α-cristobalite SiO2(101) slab bearing 4.9 single silanols (≡Si-OH) per square nanometer of surface, band of the Si-O stretch of O bonded to Ru and Si (one mode per cell) at the reacting site after the step O-H* + RuCp2 → O-Ru(C5H5)* + CpH, slab model with a cell area of 1.6 nm²
functional: r²SCAN+rVV10
remark: the product may have lower forms
mean bond length ⟨r⟩ of the stretching bonds: 1.592 Å
bond-parallel Cartesian force constant k_∥ between the two bonded atoms: 31.0 eV/Å²
relative contribution of the named vibration to the band: 79 %

amorphous InGaZnO4 slab bearing 6.9 OH per square nanometer of surface, band of the Ga-O stretch of O bonded to Al, Ga and In (mixed with the Al-O stretch of O bonded to Al, Ga and In; skeletal bend at In bonded to five O; one mode per cell) at the reacting site before the step O-H* + O-AlMe2* → (O)2AlMe* + CH4 (earlier: AlMe3 monomer binds at O-H and loses Me as CH4), slab model with a cell area of 1.2 nm²
functional: PBEsol
remark: one small patch, and a learned potential made the glass
mean bond length ⟨r⟩ of the stretching bonds: 1.818 Å

bare (0001)-oriented Ru, band of the symmetric Ru-C stretch of CH3 bonded to three Ru (2 modes per cell) at the reacting site before the step AlMe2* → AlMe* + Me* (earlier: AlMe3 monomer dissociates at its bond to Me), slab model with a cell area of 1.0 nm²
functional: r²SCAN+rVV10
remark: one Me had left the Al atom beforehand, which the equation doesn't show; other bonds also changed, which the equation doesn't show
mean bond length ⟨r⟩ of the stretching bonds: 2.288 Å
bond-parallel Cartesian force constant k_∥ between the two bonded atoms: 2.4 eV/Å²

bare (110)-oriented Mo, band of the antisymmetric C-H stretch of CH3 bonded to Al (2 modes per cell) at the reacting site after the step AlMe2(OiPr) → AlMe(OiPr)* + Me*, slab model with a cell area of 1.1 nm²
functional: rev-vdW-DF2
remark: the product may have lower forms
mean bond length ⟨r⟩ of the stretching bonds: 1.103 Å

Si(110) surface with all other sites capped by H, band of the Si-H stretch of SiH bonded to three Si (mixed with the As-H stretch of AsH2 bonded to Si; 3 modes per cell) at the reacting site after the step AsH3(g) → AsH2* + H* (at two bonded surface atoms (bare Si and bare Si)), slab model with a cell area of 1.3 nm²
functional: r²SCAN+rVV10
remark: the product may have lower forms
mean bond length ⟨r⟩ of the stretching bonds: 1.493 Å
bond-parallel Cartesian force constant k_∥ between the two bonded atoms: 15.9 eV/Å²

bare monoclinic HfO2(-111), band of the Hf-F stretch of F bonded to Hf and Mo (mixed with the symmetric Mo-F stretch of F bonded to Hf and Mo; the highest in wavenumber of 3 such; one mode per cell) at the reacting site after the step MoF6 → MoF5* + F*, 1.3 nm² cell
functional: PBEsol
remark: other bonds also changed, which the equation doesn't show; the product may have lower forms
mean bond length ⟨r⟩ of the stretching bonds: 2.109 Å

β-Si3N4(0001) functionalized with NH2 at 6.0/nm² and NH at 6.0/nm², band of the Si-N stretch of NH2 bonded to Hf and Si (mixed with the Si-N stretch of NH bonded to Hf and Si; symmetric Si-N stretch of N bonded to Hf and two Si; the higher in wavenumber of 2 such; 2 modes per cell) at the reacting site after the step N-H* + N-HfCl3* → (N)2HfCl2* + HCl (earlier: HfCl4 binds at N-H and loses Cl as HCl), slab model with a cell area of 1.5 nm²
functional: rev-vdW-DF2
remark: the product may have lower forms
mean bond length ⟨r⟩ of the stretching bonds: 1.763 Å

bare (111)-oriented Rh, band of the Mo-Cl stretch of Cl bonded to Mo (one mode per cell) at the reacting site before the step MoO2Cl* → MoO2* + Cl* (earlier: MoO2Cl2 dissociates at its bond to Cl), slab model with a cell area of 1.0 nm²
functional: rev-vdW-DF2
mean bond length ⟨r⟩ of the stretching bonds: 2.267 Å